When oxygen vacancy (V_O) in amorphous indium gallium zinc oxide with In:Ga:Zn = 1:4:1 (site-averaged, N = 8, O-site neighbors: 3 Ga) is calculated with HSE06 hybrid DFT (remark: a learned potential made the glass; not checked against measurements; the RPA puts such levels lower in energy; some of its traps are shallow in r2SCAN, and may ionise in a larger cell), the EC − ε(+2/0) after any downhill hop in each charge state is 0.07 eV and the +2/0 transition level below the conduction band, with both charges kept at one site is 0.39 eV. We ran B2GP-PLYP-D3(BJ)//ωB97X-D3(BJ) on the gas-phase dissociative ionization e⁻ + Rh(NMe2)2 → Rh(NMe2) + NMe2⁺ + 2 e⁻ (remark: not checked against measurements; a ground state's spin is unsure; the ion is taken intact, though it has a lower isomer) and found that its thermochemical threshold at 0 K is 11.70 eV. We ran ωB97X-D3(BJ) on the transition state of the gas-phase reaction Hf(N(CH3)2)3Cp + Si(NH2)4 → Hf(NHSi(NH2)3)(N(CH3)2)2Cp + HN(CH3)2 (singlet path; second reactant: a molecular model of an amino group; surface modeled: silicon nitride) (remark: another of the model's groups binds in the highest saddle, which may lie too low) and found that its H-N distance (forming bond) is 1.38 Å and its Mayer bond order between the bond-forming H and N atoms is 0.33. We ran ωB97M-V without VV10//ωB97X-D3(BJ) on gaseous AsFBr (name: bromofluoroarsenic) and found that its permanent dipole moment is 1.89 D. When dissociative electron ionisation of isolated WCl(OH) (products: WCl, OH⁺, 2 e⁻) is calculated with r2SCAN-D4//ωB97X-D3(BJ) (remark: not checked against measurements; a ground state's spin is unsure), the thermochemical threshold at 0 K is 17.64 eV. We ran rev-vdW-DF2 on the NiSi(010) surface step SiClF3(ad) → SiClF2(ad) + F(ad) (Ni/Si-terminated, cell edges b < a < c) and found that its d(Si–F) at the transition state for the bond being cleaved is 1.70 Å, its rigid-slab imaginary frequency at the first-order saddle point, given as a positive number is 128 cm^-1, its net charge on the adsorbate at the saddle point (Bader partitioning) is -0.39 e and its zero-point energy correction to the forward activation energy is -0.04 eV. When a Ga atom (bonded to 4 O at 1.81 to 1.88 Å) in amorphous InGaZnO4 with a low mass density of 4.75 g cm⁻³ (defect-free, melt-quenched sample 3) is calculated with HSE06 on r2SCAN geometries (remark: such values missed their lab check; a learned potential made the glass; the sign means little, as η is near 1), the gallium-71 quadrupolar coupling C_Q is -9.3 MHz. We ran B2GP-PLYP-D3(BJ)//ωB97X-D3(BJ) on gaseous BMe3(OH2) (name: aquatrimethylboron) (remark: not checked against measurements) and found that its vertical IP is 10.11 eV and its adiabatic IP is 8.61 eV. When Be-doped polar orthorhombic HfO2 (Pca2₁) with Be on 3.12% of cation sites and charge-compensating vacancies on 1.56% of O sites (Hf31BeO63 SQS (one configuration), (001) film, in-plane strain 0% biaxial, single domain, long axis labelled 1, polarization axis labelled 3 with its sense taken from the fluorite parent) is calculated with r2SCAN meta-GGA (remark: not checked against measurements), the effective piezoelectric coefficient d33,f of a clamped film along the film normal is -4.21 pm/V. When a Pca2_1 HfO2 (001) slab in vacuum (8 cation layers) (uncapped film with its in-plane lattice relaxed, polar direction c, areas of the unrelaxed cut, sides named by that cut's polarization) is calculated with one-shot HSE06 on r2SCAN+rVV10 orbitals and geometries (remark: not checked against measurements), the total energy of the corresponding bulk phase relative to the bulk m-phase (P21/c) is 71.9 meV per cation. We ran r2SCAN + transition-state theory with r2SCAN vibrations on molybdenum silicide (Mo5Si3) [I4/mcm, tetragonal] (Si excess of 0.2 at.%) (remark: this method missed its lab check on diffusion in compounds; a lower path may exist) and found that its diffusion activation energy Q in the c direction at 300 °C for net transport of entire formula units (not tracer diffusion) is 3.57 eV, its log10 Dc of whole formula units (Dc in cm²/s, net transport along c, not tracer) at 100 °C is -46.7, its log10 Dc of whole formula units (Dc in cm²/s, net transport along c, not tracer) at 300 °C is -29.9, its log10 Dc of whole formula units (Dc in cm²/s, net transport along c, not tracer) at 400 °C is -25.2, its pre-exponential term of the formula-unit diffusion coefficient for net transport in the c direction (not a tracer diffusivity) is 30 cm²/s and its activation volume of the effective mass-transport diffusion coefficient of complete formula units, non-tracer, ∥ c is 0.70 atomic volumes. We ran DFT (PBEsol) on wurtzite-structure Al0.75Sc0.25N with 6.25% cation-site occupancy by hafnium and 2.08% charge-compensating metal-site vacancies ((0001) layer biaxially strained by -3%, one quasi-random Al32Sc12Hf3N48 structure, one polar domain) (remark: not checked against measurements) and found that its second-order elastic constant C11 is 308 GPa, its second-order elastic constant C12 is 170 GPa, its second-order elastic constant C13 is 132 GPa, its second-order elastic constant C33 is 245 GPa and its second-order elastic constant C44 is 78 GPa. When the surface reaction CH3CH_ads → CH2CH_ads + H_ads on RhAl(110), Al/Rh termination is calculated with harmonic transition-state theory on rev-vdW-DF2 (remark: this method missed its lab check on barriers), the log10(kf/s⁻¹) at 200 °C is 8.7, the log10(kf/s⁻¹) at 300 °C is 9.4, the log10(kf/s⁻¹) at 400 °C is 9.9 and the log10 kb (s⁻¹ per site, unit coverages) at 300 °C is 5.7. When the reaction [C5H7O2]* + Mo(MeCp)(CO)2(NO) → [C5H7O2]Mo(MeCp)(CO)(NO)* + CO (Mo(MeCp)(CO)2(NO) = dicarbonyl(methylcyclopentadienyl)(nitrosyl)molybdenum) at a full inhibitor layer of acetylacetone (enol) (bound by Hacac → C5H7O2* + ½ H2; 3.3 per nm²) on clean molybdenum (110) surface (lateral cell area 1.54 nm², under 10 Pa of gas) is calculated with transition-state theory on optB88-vdW//r2SCAN+rVV10 (remark: not checked against measurements; an unconfirmed saddle; with estimated vibrations), the log10 of the net rate per site in s⁻¹ at 150 °C, ignoring competing reactions is -25.7, the log10 of the net rate per site in s⁻¹ at 250 °C, ignoring competing reactions is -21.6 and the log10 of the net rate per site in s⁻¹ at 350 °C, ignoring competing reactions is -18.8. We ran r2SCAN + harmonic transition-state theory on a near-interface Si dangling bond with three N back-bonds at Si3N4 on both polar faces of Al0.25Ga0.75N (5.1 Å into the amorphous Si3N4 from interface 2, the N face, (000-1), of Al0.25Ga0.75N against Si3N4, total charge +1, reaction: Si-H + H on an anion → bare Si + H2) (remark: one path at one site in one model; the H2 is bound to the site; the reactants have a lower arrangement; only H's modes are counted; no tunnelling; not checked against measurements) and found that its KIE (kH/kD) of the forward reaction at 125 °C is 3.9 and its KIE (kH/kD) of the forward reaction at 400 °C is 2.4. We ran DFT (PBEsol) on 5-atom tantalum nucleus on α-cristobalite SiO2(101) bearing 4.9 single (non-geminal) silanols per nm² (putative global minimum, unreacted with the surface) (remark: the same calculation in r2SCAN+rVV10 missed its lab check; may include a change of the surface itself; rests on an intact structure that is metastable against reacting with the surface) and found that its excess energy per atom relative to the bulk metal is 3.19 eV, its cluster binding energy per atom with respect to atoms in vacuum (> 0 if bound) is 5.75 eV and its fragmentation energy, N → 3 + 2 atoms, both fragments adsorbed is 6.80 eV.